crystal; symmetry; theory; bulk modulus by the RPA [GPa]
CdInAlS4; I-4; the RPA on the bulk modulus (on r2SCAN's orbitals); 39.5
cubic cesium trichlorostannate; Pm-3m, no. 221; the RPA on the bulk modulus (on r2SCAN's orbitals); 28.1
orthorhombic Ni4ZnAl3; Pmmm, no. 47; the RPA on the bulk modulus (on r2SCAN's orbitals); 149.3
tetragonal BeAl2SiN4; I-42m, no. 121; the RPA on the bulk modulus (on r2SCAN's orbitals); 221
Cu2ZnSiSe3S; P1; the RPA on the bulk modulus (on r2SCAN's orbitals); 72.5
orthorhombic ScMg2Al; Pmmm, no. 47; the RPA on the bulk modulus (on r2SCAN's orbitals); 58.8
tetragonal In2SbAs; P-4m2, no. 115; the RPA on the bulk modulus (on r2SCAN's orbitals); 53.2
rhombohedral Li4BaSb2; R-3m, no. 166; the RPA on the bulk modulus (on r2SCAN's orbitals); 32